anatase (TiO2), chromium substitutional on titanium, charge 0, spin 1, about C2v symmetry / r2SCAN on HSE06 geometries / combined contribution of all chromium atoms to the net spin magnetisation: 1.94 electrons / combined contribution of all oxygen atoms to the net spin magnetisation: -0.04 electrons / combined contribution of all titanium atoms to the net spin magnetisation: 0.09 electrons